Computed values

According to rev-vdW-DF2, adsorbed cyclic CH₂CH₂CH₂CH₂CHCH on the RuAl(110) surface exposing both Al and Ru (remark: this method missed its lab check on binding energies) has a Gibbs adsorption energy within the harmonic approximation at 200 °C and 10 Pa of -0.03 eV, a Gibbs adsorption energy within the harmonic approximation at 300 °C and 10 Pa of 0.23 eV and a Gibbs adsorption energy within the harmonic approximation at 400 °C and 10 Pa of 0.49 eV.
At the rev-vdW-DF2 level, c-[CH(SiCl₃)CHCHCHCH] adsorbed on Mo₅Si₃(110) with Si termination (remark: this method missed its lab check on binding energies) shows a Gibbs adsorption energy within the harmonic approximation at 200 °C and 10 Pa of -0.17 eV, a Gibbs adsorption energy within the harmonic approximation at 300 °C and 10 Pa of 0.14 eV and a Gibbs adsorption energy within the harmonic approximation at 400 °C and 10 Pa of 0.45 eV.
According to r²SCAN+rVV10//rev-vdW-DF2, Cu(hfac)(cod) adsorbed on Al/Cu-terminated η2-CuAl(001) (axes b < c < a) (cod: 1,5-cyclooctadiene, hfac: hexafluoroacetylacetonate) (remark: the same calculation in rev-vdW-DF2 missed its lab check on binding energies; an adsorbed state has a lower form, perhaps behind a barrier; some starts fell apart, so it may be short-lived) has a Gibbs adsorption energy within the harmonic approximation at 200 °C and 10 Pa of -2.01 eV, a Gibbs adsorption energy within the harmonic approximation at 300 °C and 10 Pa of -1.69 eV and a Gibbs adsorption energy within the harmonic approximation at 400 °C and 10 Pa of -1.37 eV.
At the optB88-vdW//rev-vdW-DF2 level, adsorbed CH₃CH(CH₃)CH₃ on θ-CuAl₂(101) with mixed Al/Cu termination (remark: the same calculation in rev-vdW-DF2 missed its lab check on binding energies) shows a Gibbs adsorption energy within the harmonic approximation at 200 °C and 10 Pa of 0.66 eV, a Gibbs adsorption energy within the harmonic approximation at 300 °C and 10 Pa of 0.87 eV and a Gibbs adsorption energy within the harmonic approximation at 400 °C and 10 Pa of 1.08 eV.
According to r²SCAN+rVV10//rev-vdW-DF2, SiBr₃CH₃/ZrSi₂(021) (c < a < b setting, Si-terminated) (remark: the same calculation in rev-vdW-DF2 missed its lab check on binding energies) has a Gibbs adsorption energy within the harmonic approximation at 200 °C and 10 Pa of 0.78 eV, a Gibbs adsorption energy within the harmonic approximation at 300 °C and 10 Pa of 1.04 eV and a Gibbs adsorption energy within the harmonic approximation at 400 °C and 10 Pa of 1.29 eV.
According to optB88-vdW//rev-vdW-DF2, AlHF₂(ads) on Ni₂Al₃(10-11) with Al termination (remark: the same calculation in rev-vdW-DF2 missed its lab check on binding energies) has a Gibbs adsorption energy within the harmonic approximation at 200 °C and 10 Pa of -1.12 eV, a Gibbs adsorption energy within the harmonic approximation at 300 °C and 10 Pa of -0.85 eV and a Gibbs adsorption energy within the harmonic approximation at 400 °C and 10 Pa of -0.59 eV.
At the optB88-vdW//rev-vdW-DF2 level, atomic F adsorbed on Ir(100) (remark: the same calculation in rev-vdW-DF2 missed its lab check on binding energies) shows a Gibbs adsorption energy within the harmonic approximation at 200 °C and 10 Pa of -2.85 eV, a Gibbs adsorption energy within the harmonic approximation at 300 °C and 10 Pa of -2.64 eV and a Gibbs adsorption energy within the harmonic approximation at 400 °C and 10 Pa of -2.43 eV.
According to RPBE//rev-vdW-DF2, CHCCCH_ads on rhodium (100) (remark: the same calculation in rev-vdW-DF2 missed its lab check on binding energies) has a Gibbs adsorption energy within the harmonic approximation at 200 °C and 10 Pa of -2.38 eV, a Gibbs adsorption energy within the harmonic approximation at 300 °C and 10 Pa of -2.09 eV and a Gibbs adsorption energy within the harmonic approximation at 400 °C and 10 Pa of -1.81 eV.
According to r²SCAN+rVV10//rev-vdW-DF2, Al(CH3CH(CH2)CH3)2(CH3O) adsorbed on Al-terminated D023-ZrAl3(110) (remark: the same calculation in rev-vdW-DF2 missed its lab check on binding energies; some starts fell apart, so it may be short-lived) has a Gibbs adsorption energy within the harmonic approximation at 200 °C and 10 Pa of -0.87 eV, a Gibbs adsorption energy within the harmonic approximation at 300 °C and 10 Pa of -0.56 eV and a Gibbs adsorption energy within the harmonic approximation at 400 °C and 10 Pa of -0.24 eV.
According to optB88-vdW//rev-vdW-DF2, the Si-terminated HfSi(210) slab with NO adsorbed (bulk axes b < c < a) (remark: the same calculation in rev-vdW-DF2 missed its lab check on binding energies) has a Gibbs adsorption energy within the harmonic approximation at 200 °C and 10 Pa of -2.11 eV, a Gibbs adsorption energy within the harmonic approximation at 300 °C and 10 Pa of -1.85 eV and a Gibbs adsorption energy within the harmonic approximation at 400 °C and 10 Pa of -1.59 eV.
At the r²SCAN+rVV10//rev-vdW-DF2 level, the Al(CH3CH(CH2)CH3)2Cp adsorbate on Al-terminated NiAl(100) (remark: the same calculation in rev-vdW-DF2 missed its lab check on binding energies; a bond is so stretched that an adsorbate may be little more than its pieces; an adsorbate's ring lies on the surface, and has nearly left its metal) shows a Gibbs adsorption energy within the harmonic approximation at 200 °C and 10 Pa of -1.51 eV, a Gibbs adsorption energy within the harmonic approximation at 300 °C and 10 Pa of -1.18 eV and a Gibbs adsorption energy within the harmonic approximation at 400 °C and 10 Pa of -0.84 eV.